Calculated properties

compound, system, method, remark, activation barrier (from the adsorbed state) [eV], transition-state energy (relative to the separated reactants) [eV], reverse barrier (from the adsorbed products) [eV]
"Si(100)-(2×1), with one H on each dimer atom", "reaction Si-H* + Cu(hfac)2 → Si-Cu(hfac)* + Hhfac (ligand exchange on a hydrogen-ended surface), 1.18 nm² cell", r2SCAN+rVV10, not checked against measurements; crowded by its periodic images, 1.20, 0.34, 0.62